Computed values

Task: estimate the PET-MAD result for a (11-20)-oriented Sn3PtPd2 surface in #193.
Answer: adsorption energy of intact CH4 from a machine-learned potential, with geometries optimized by the same potential -0.15 eV and MLIP energy of adjacent coadsorbed CH4 fragments (MLIP-relaxed structures) 1.34 eV

Task: estimate the PET-MAD result for the (001) surface of La2Sb in I4/mmm.
Answer: adsorption energy of intact CH4 from a machine-learned potential, with geometries optimized by the same potential -0.31 eV and MLIP energy of adjacent coadsorbed CH4 fragments (MLIP-relaxed structures) 0.71 eV

Q: What does PET-MAD give for a (111)-oriented Rh3LaGe surface in #99?
A: The adsorption energy of intact CH4 from a machine-learned potential, with geometries optimized by the same potential is -0.37 eV and the MLIP energy of adjacent coadsorbed CH4 fragments (MLIP-relaxed structures) is -0.50 eV.

Task: estimate the PET-MAD result for a (210)-oriented ZnIrZr surface in #62.
Answer: adsorption energy of intact CH4 from a machine-learned potential, with geometries optimized by the same potential -0.53 eV